{"compound": "Li6NBr3", "space_group": "I4/m", "system": "started as Cm", "method": "SevenNet-l3i5+D3(BJ) (machine-learned potential)", "relative energy E_rel (reference: I4/m structure) [meV/atom]": 0.000}
{"compound": "tetragonal O6Sr2TiZr", "space_group": "P4mm", "method": "rigid-ion Morse (force field)", "remark": "doubtful", "relative energy E_rel (reference: I4/m structure) [meV/atom]": 23.54}